Computed values

Q: What does r2SCAN meta-GGA give for Cl_i in a melt-quenched a-InGaZnO4 model, dT/dt = -3 K/ps during the quench (at a site where it rests at charge -1 as a chloride ion, with Cl bonded to Ga at 2.47 Å, Zn at 2.79 Å, Zn at 2.81 Å, Fermi level at the conduction band minimum, against ½Cl2) (remark: a learned potential made the glass; not checked against measurements; one site in one model)?
A: The ΔEf (charge -1) is -0.44 eV.

Task: estimate the B2GP-PLYP-D3(BJ)//ωB97X-D3(BJ) result for the gas-phase dissociative ionization e⁻ + borazine → H5B3N3⁺ (SMILES [B]1NBNBN1) + H + 2 e⁻ (remark: not checked against measurements).
Answer: minimum energy thermochemically required for the reaction at 0 K 11.22 eV

Task: estimate the HSE06 hybrid DFT result for the tetragonal P42/nmc phase of Hf0.5Zr0.5O2 with Si on 3.12% of the cation sublattice and charge-uncompensated vacancies on 1.56% of the O sublattice (stress-free, one quasi-random Zr16Hf15SiO63 cell) (remark: not checked against measurements).
Answer: mean electronic dielectric constant 4.72

Q: What does a collision-limit estimate on ωB97M(2)//PBE0-D3(BJ) give for the gas-phase reaction TaEt → Ta + Et (remark: not checked against measurements; spin-orbit coupling is treated only roughly)?
A: The upper limit of log10 k∞ (k∞ in s⁻¹) at 200 °C is -6.2, the upper limit of log10 k∞ (k∞ in s⁻¹) at 300 °C is -2.4 and the upper limit of log10 k∞ (k∞ in s⁻¹) at 400 °C is 0.3.

Q: What does DD-RSH-CAM give for interstitial O in CaF2 [Fm-3m] (remark: the guest may have taken a host atom's site)?
A: The distance between O and its nearest neighbor F in the -1 charge state is 2.21 angstrom and the distance between O and its nearest neighbor Ca in the -2 charge state is 2.14 angstrom.

Task: estimate the r2SCAN+SOC + Boltzmann transport with a constant mean free path result for Heusler GaNi2V (r2SCAN structure) (remark: the same calculation in r2SCAN missed its lab check; the lattice has imaginary phonons at 295 K in one or more functionals).
Answer: ordinary low-field Hall coefficient RH at 295 K (negative for electrons) 2.59 ×10⁻¹⁰ m³/C

Task: estimate the PBEsol + transition-state theory with r2SCAN vibrations result for Pt2Al3 [P-3m1] (0.2 at.% excess Al) (remark: the same calculation in r2SCAN missed its lab check on diffusion in compounds; a lower path may exist).
Answer: Arrhenius activation energy of the c-axis mass-transport diffusion coefficient of complete formula units (not a tracer coefficient) at 300 °C 3.51 eV, log10[Df.u. (cm² s⁻¹)] for net mass transport, not tracer diffusion, at 100 °C, ∥ c -48.7, log10[Df.u. (cm² s⁻¹)] for net mass transport, not tracer diffusion, at 300 °C, ∥ c -32.1 and log10[Df.u. (cm² s⁻¹)] for net mass transport, not tracer diffusion, at 400 °C, ∥ c -27.5

Q: What does ωB97M-V/SMD//B3LYP-D4 give for HF-induced Si–N bond rupture in SiH(NH2)2–NHSiH3 (a model compound for polysilazane or hydrogen-rich nitride) in aqueous media (3 further explicit waters, etchant at 1 mol/L, associative path) (remark: this method missed its lab check)?
A: The electronic energy of INT3 (adduct) relative to the separated reactants is -145.5 kJ mol⁻¹, the electronic energy of TS4 (H transfer) relative to the separated reactants is -106.0 kJ mol⁻¹, the electronic energy of INT4 (adduct) relative to the separated reactants is -107.7 kJ mol⁻¹, the electronic energy of the fifth transition state relative to the separated reactants (Si-N breaks and H transfer) is -86.1 kJ/mol and the electronic energy of the post-reactive complex measured from the reactants at infinite separation is -168.0 kJ mol⁻¹.

Task: estimate the RPBE//r2SCAN+rVV10 result for the removal of one surface atom as W(g) on initially clean W(110) after adsorption of 1.2 H atoms per nm² (0.85 nm² cell) (remark: not checked against measurements; an upper bound).
Answer: lowest removal energy found among the sites, with any ligands supplied by the surface 9.29 eV

Q: What does r2SCAN+rVV10 give for the reaction O-H* + MoOF4 → O-MoOF3* + HF on amorphous WO3, OH coverage 4.1 nm⁻² (native WOx model) (1.46 nm² cell) (remark: an unconfirmed saddle; one patch of a glass that a learned potential made)?
A: The dTS(H–F) of the bond formed in the reaction is 1.16 angstrom, the dTS(Mo–O) of the bond formed in the reaction is 1.98 angstrom, the O–H separation at the saddle point for the bond that breaks is 1.17 angstrom, the Mo–F separation at the saddle point for the bond that breaks is 2.14 angstrom and the lower bound for the imaginary normal-mode frequency of the first-order saddle point is 134 1/cm.

Q: What does ωB97M-V//ωB97X-D3(BJ) give for gaseous Sb(SiH3)2⁻ (anion of: bis(silyl)antimony)?
A: The 2S+1 (ground state) is 1.

Q: What does HSE06 ΔSCF on r2SCAN geometries give for an O atom (neighbours Zn at 1.90 Å (which has 4 O), Zn at 1.93 Å (4 O), In at 2.14 Å (5 O)) in amorphous In-Ga-Zn oxide (In:Ga:Zn = 1:1:2) (defect-free, quenched sample 5) (remark: not checked against measurements; a learned potential made the glass)?
A: The ΔBE(O 1s) relative to the O mean in the defect-free film is -1.00 eV.

Q: What does r2SCAN-D4//ωB97X-D3(BJ) give for the gas-phase ion-pair formation e⁻ + BiOCl → BiCl⁺ + O⁻ + e⁻ (remark: not checked against measurements)?
A: The minimum energy thermochemically required for the reaction at 0 K is 10.27 eV.

Q: What does HSE06 (partly with r2SCAN force constants) + T-matrix and Boltzmann transport give for Cd incorporated on the Mg sublattice in B1 magnesium oxide (neutral, 1e20 defects/cm³) (remark: the same calculation in r2SCAN missed its lab check)?
A: The kL (T = 200 K) is 59.3 W/(m K), the kL (T = 400 K) is 31.9 W/(m K) and the kL (T = 600 K) is 21.0 W/(m K).

Task: estimate the DD-r2SCAN result for W incorporated on the Ga sublattice in zinc-blende gallium phosphide [F-43m] (in its lowest form at each charge) (remark: not checked against measurements).
Answer: isotropic elastic dipole in charge state +1 with the Fermi level at the VBM (positive for lattice expansion) 2.7 eV

Task: estimate the CCSD(T)//ωB97X-D3(BJ) result for the gas-phase dissociation SiMe3(O2CH) → SiMe2(O2CH) + CH3 (remark: not checked against measurements).
Answer: bond dissociation energy at 0 K 3.94 eV